Simulation summary

PW91 predicts that hexagonal CoAg in P-6m2 (-3% uniaxial deformation along [11-20]) has a density of states within about 0.2 eV of the Fermi level of 0.979 states/eV per atom, a mean Fermi velocity of 3.428 10⁵ m/s, a spin polarisation near the Fermi level of -69.76 % and a largest spin moment on one atom of 1.827 μB.

DFT (PBEsol) predicts that orthorhombic KAgAlF5 in Pmmm has a longest distance from K to its first shell of neighbours of 2.982 Å.

MACE-MPA-0 (machine-learned potential) gives CuPt-type Ga0.5In0.5As (remark: without LO-TO splitting) a highest zone-center phonon frequency of 238 cm-1.

DFT (LDA) predicts that tetragonal Sr2HfTiO6 in I4/m (remark: doubtful) has a mean electron effective mass of 0.75 m_e.

SevenNet-0 (machine-learned potential) gives rhombohedral Sc6InN7 in R-3m (ε_biax = +2% in the (0001) plane, all other strains zero) an energy relative to the unstrained cell of 12.59 meV/atom and a mean in-plane stress, positive in tension of 8.499 GPa.

PET-OMat-S (machine-learned potential) gives tetragonal BePbS2 in P4/mmm a formation energy of 0.00 eV/atom.

AM05 predicts that trigonal Cu2ScGaO4 in P-3m1 has a mean electron effective mass of 0.47 m_e.

DFT (PBEsol) gives cubic Fe in Fm-3m a transverse speed of sound in a polycrystal of 4.485 km/s and an elastic Debye temperature of 689.8 K. In experiments on Fe (Im-3m), the transverse speed of sound is 3.23 km/s (293 K, isotropic solid). In experiments on Fe (phase not stated), the Debye temperature is 453 K (32 to 95 K, calorimetric, fit over the temperature range).

GLLB-SC predicts that hexagonal SiO2 in P6422 (+3% uniaxial deformation along [1-100]) (remark: doubtful) has a hole mass (harmonic mean over directions) of 2.561 m_e.

DFT (LDA) gives zincite (ZnO) (+1.5% shear deformation between [11-20] and [0001]) an energy relative to the unstrained cell of 0.288 meV/atom and a shear stress of 0.560 GPa.

PBE+D3(BJ) predicts that monoclinic CaMgCl4 in C2/m has a volume of 24.9 Å³/atom.

mBJ predicts that rhombohedral MgInAlO4 in R3m (+1.5% uniaxial deformation along [0001]) has a computed band gap of 4.54 eV.

DFT (PBEsol) predicts that orthorhombic LaYAl2O6 in Imm2 (-3% uniaxial deformation along [001]) has a computed smallest direct gap of 4.271 eV.

WC gives orthorhombic FePtPdNi in Pmmm (at 8 gigapascals) a net magnetic moment of 1.16 μB/atom.

DFT (PBEsol) predicts that trigonal TaWC in P3m1 has a formation energy of -0.39 eV/atom.

DFT (LDA) predicts that tetragonal RbZrFeAs2 in I-4m2 ((110)-layered antiferromagnetic order) (remark: doubtful) has a density of states within about 0.4 eV of the Fermi level of 0.770 states/eV per atom.

DFT (PBE) predicts that baddeleyite-type TiO2 has a computed band gap of 2.31 eV. As measured, TiO2 (phase not stated) has a band gap of 3.2 eV (pure).

SevenNet-0 (machine-learned potential) gives rhombohedral Zn2HfSnO6 in R3 a formation energy of -2.11 eV/atom.

PET-OMAD-S (machine-learned potential) predicts that rhombohedral La2NP in R-3m ((0001) biaxial strain, ε = -1%) has an energy relative to the unstrained cell of 1.419 meV/atom and a mean in-plane stress, positive in tension of -1.060 GPa.

DFT (r2SCAN) gives orthorhombic LaNiGa2 in Cmmm (at 9 gigapascals) a volume of 18.1 Å³/atom.

DFT (PBEsol) predicts that trigonal Pb2SnNb3O9 in P-3m1 has a volume of 13.1 Å³/atom.

SevenNet-0 (machine-learned potential) predicts that trigonal TaWCN in P3m1 has a lowest optical phonon at the zone centre (negative if imaginary) of 38.35 cm⁻¹.

PET-OMat-S (machine-learned potential) gives orthorhombic HgInGaS4 in Aem2 (remark: without LO-TO splitting) a highest zone-center phonon frequency of 340 cm-1.

DFT (LDA) gives NiAs-type NiBi in P63/mmc (-1% uniaxial deformation along [0001]) a lowest optical phonon at the zone centre (negative if imaginary) of 97.66 cm⁻¹.

PBE+U gives triclinic Cs2K2Mn3O5 in P-1 a volume of 19.5 Å³/atom.

MACE-MPA-0 (machine-learned potential) predicts that cubic Cu2FeH6 in Fm-3m has a lowest optical phonon at the zone centre (negative if imaginary) of -623.5 cm⁻¹.

PBE+D3(BJ) gives trigonal TiSn3S5Se3 in P3m1 (-2.4% uniaxial deformation along [1-100]) (remark: doubtful: the cells may differ in a second way, such as a distortion that only some of them made, so their differences needn't come from the stated change) an energy relative to the unstrained cell of 4.781 meV/atom.

PW91 predicts that trigonal PbSnBi2 in P3m1 ((0001) biaxial strain, ε = -0.75%) (remark: doubtful) has a mean Fermi velocity of 5.808 10⁵ m/s.

DFT (PBEsol) gives orthorhombic SrYCo4C4 in F222 ((001) biaxial strain, ε = -1%) a volume of 11.1 Å³/atom.

DFT (PBEsol) gives rhombohedral TiPd4AuZn2 in R-3m a computed band gap of 0.00 eV.

DFT (PBEsol) gives Al4Sb3As in P-43m an elastic constant C44 of 39.31 GPa.

DFT (r2SCAN) predicts that tetragonal WCrO6 in P4/mmm (ε_biax = -3% in the (001) plane, all other strains zero) has a net magnetic moment of 0.02 μB/atom.